Q: What does r2SCAN+rVV10 give for ZnIr2S5 (P21/m, monoclinic)?
A: The heat of formation is -0.60 eV/atom.

Q: What does r2SCAN+U give for Cu2O(O2) (C2/c, monoclinic)?
A: The heat of formation is -0.52 eV/atom.

Task: estimate the r²SCAN result for HfZr4C4 (P-1, triclinic).
Answer: net spin moment 0.00 Bohr magnetons per atom

Q: What does r²SCAN give for BaP2 (P21/m, monoclinic)?
A: The net spin moment is 0.00 Bohr magnetons per atom.

Task: estimate the r2SCAN+rVV10 result for BiMnRhSe4 (C2/m, monoclinic).
Answer: average volume per atom 22.2 Å³ per atom

Task: estimate the r²SCAN result for SrPbHf2O6 (R3, rhombohedral).
Answer: net spin moment 0.00 Bohr magnetons per atom

Task: estimate the PET-MAD, harmonic, on a structure that the potential relaxed and DFT didn't result for Sc4Mg3Ag3 (P4mm, tetragonal).
Answer: MLIP-predicted lowest ω_opt(Γ) (< 0 if imaginary) 33 cm^-1, highest Γ-point phonon frequency without LO-TO splitting (machine-learning potential) 264 cm^-1, phonon ω_min over cell-doubling q (ML potential, < 0 if imaginary) 26 cm^-1, imaginary soft-mode frequency from an ML potential (most negative value, 0 if none) 0 cm^-1, highest phonon frequency from a machine-learned interatomic potential 265 cm^-1 and average phonon frequency from a machine-learning interatomic potential 149 cm^-1

Q: What does r2SCAN+rVV10 give for ScRhTe3 (P-31c) (no spin)?
A: The average volume per atom is 27.3 Å³ per atom.

Q: What does a learned potential, on a structure that the potential relaxed and DFT didn't give for Mg2HBO4 (Ima2, orthorhombic)?
A: The mean atomic volume of the structure optimised with a machine-learned potential and not with DFT is 14.44 Å³ per atom, the MLIP formation energy (MLIP-relaxed structure, no DFT relaxation) is -2.608 eV/atom and the machine-learned force field energy above the hull of competing phases (MLFF-optimised geometry, not optimised by DFT) is 89 meV per atom.

Task: estimate the r²SCAN result for PaMn2Ge2 (I4/mmm, tetragonal).
Answer: net spin moment 0.09 Bohr magnetons per atom

Task: estimate the r²SCAN result for MgFeGa (I4/mmm).
Answer: net spin moment 0.89 Bohr magnetons per atom

Q: What does r2SCAN+rVV10 give for VCu3P2 (Pmc21)?
A: The heat of formation is -0.22 eV/atom.